Crystal & Symmetry & System & Functional & Remark & Result \\
\hline
CoCu4 & - & (0001) film, about 10 Å thick ({111} on the underlying cubic axes), with Fe for the outermost Cu & PBEsol+DMFT & - & highest long-lived on-site d-electron moment in the paramagnetic (PM) phase 2.345 μ_B; max. d-shell μ_inst 2.651 μ_B \\
calcium nitride hydride & Fd-3m & neutral H interstitial, 32 atoms per supercell, pure elements as reference & DFT-PBEsol & - & defect formation energy 0.7 eV \\
CaCu3O4 & Cmmm & - & DFT-r2SCAN & - & a 5.423 Å; length of lattice vector b 10.83 Å; c-axis lattice parameter 3.271 Å \\
RhBi4 & C2/m & neutral N interstitial, 30-atom cell, Rh-rich & DFT-r2SCAN & - & defect formation energy 2.1 eV \\
GdMn2Si2 & I4/mmm & - & DFT-r2SCAN & - & heat of formation -0.6 eV/atom \\
Rb2PtH6(110) slab & Fm-3m & d_slab = 11.9 Å & sX-LDA & - & calculated VBM–CBM gap 4.2 eV \\
CoAg4Al3 & Pmm2 & Fe atom occupying a Co lattice site, 1/4 substitution & WC & doubtful: it includes the strain energy of another functional's geometry & substitution energy 0.3 eV \\
L12 ScRh3(311) slab & - & d_slab = 7.0 Å & DFT-HSE06 & - & calculated VBM–CBM gap 0.0 eV \\
Ti4Ir3(010) slab & P-1 & d_slab = 11.5 Å & DFT-PBEsol & - & surface energy 2.2 J m-2 \\
Tl2HgSnS4 & C2 & - & GLLB-SC & - & electron effective mass m* 0.57 mₑ \\
Ba2N2F & C2/c & (010) surface, 8.2 Å film & r2SCAN+SOC & - & conduction band minimum below the vacuum level 1.0 eV \\
6R-tantalum diselenide & - & - & rVV10 & - & density of states within about 0.4 eV of the Fermi energy 0.579 states/eV per atom \\
SiC & Cm & P substituting for Si (site 7 of 7), 14.3% P & TM & - & density of states within about 0.4 eV of the Fermi energy 0.086 states/eV per atom \\
Pd3S(100) slab & Cmcm & d_slab = 3.7 Å & DFT-HSE06 & doubtful & vacuum work function 4.4 eV \\
In3Se2 & Fdd2 & - & DFT (LDA) & doubtful: it includes the strain energy of another functional's geometry & heat of formation -0.3 eV/atom \\
Hf3Zr2CN4 & I4mm & - & DFT-r2SCAN & - & cell volume per atom 12 Å³ per atom \\
Ru2GaP & P4/mmm & neutral Ga vacancy, periodic cell with 32 atoms & DFT-PBEsol & doubtful: the average over energy may be far from the value at the Fermi level itself, and can even change the other way & density of states within about 0.4 eV of the Fermi energy 0.371 states/eV per atom \\
Hf2Ru(110) slab & P4/mmm & d_slab = 4.5 Å & vdW-DF3-opt1 & - & density of states within about 0.2 eV of the Fermi energy 1.013 states/eV per atom \\
Fe3Co4 & R3m & neutral Co vacancy (next to 4 Co and 4 Fe), Co-rich case, periodic cell with 28 atoms & SevenNet-0 (machine-learned potential) & - & defect formation energy 1.2 eV \\
NiVO4 & C2/c & - & r2SCAN+rVV10 & - & max. atomic spin moment ms 0.906 μ_B \\
La2AlSi & Pmc2_1 & - & PET-OMAD-S (machine-learned potential) & - & bulk modulus B0 57 GPa \\
PbHgZn2Te4 & Pmm2 & neutral Te vacancy (next to 2 Hg and 2 Zn), 32-atom cell, from the pure elements & DFT-r2SCAN & - & defect formation energy 2.0 eV \\
TiMo2VS8 & P3m1 & Sc substituting for Mo (site 1 of 2), 1 in 6 & MACE-MPA-0 (machine-learned potential) & doubtful: it includes the strain energy of another functional's geometry & substitution energy -0.4 eV \\
La2Pt6Zn & - & thin film exposing the (0001) face, thickness t ≈ 12 Å (ordered-cell indices) & DFT-PBEsol & doubtful & vacuum work function 5.0 eV \\
RbAuCdS2 & Pcca & neutral S vacancy, 40-atom cell, from the pure elements & DFT-r2SCAN & - & defect formation energy 2.2 eV \\
ordered Mg0.5Hg0.5Se(110) slab & I-42d & d_slab = 4.2 Å & TASK & - & calculated VBM–CBM gap 3.0 eV \\
CaMo2O4 & Imma & Cr atom occupying a Mo lattice site, 1/8 substitution & LDA+U & doubtful & M_tot per cell 0.132 μ_B; max. atomic spin moment ms 2.770 μ_B \\
LaIrO4(001) slab & P2_1/c & d_slab = 11.1 Å & DFT-r2SCAN & - & mean nearest-neighbour (NN) spacing 2.004 Å; film thickness measured between the outermost atomic centers 10.19 Å; smallest interatomic separation 1.854 Å \\
Ti3InN & Cmmm & As atom occupying a N lattice site, 1/6 substitution & HSE12 & - & density of states within about 0.4 eV of the Fermi energy 0.417 states/eV per atom \\
YFe4Ge2 & - & (100) film, about 7 Å thick, with Sn for the outermost Ge & DFT-HSE06 & - & total magnetic moment per atom 1.6 Bohr magnetons per atom \\
Mg2Au4AgAl & R-3m & - & PET-MAD-S 1.6 (machine-learned potential) & - & lowest optical phonon frequency at Γ (imaginary shown as negative) 41.47 1/cm \\
BaMgGe & P213 & - & SevenNet-l3i5 (machine-learned potential) & - & bulk modulus B0 31 GPa \\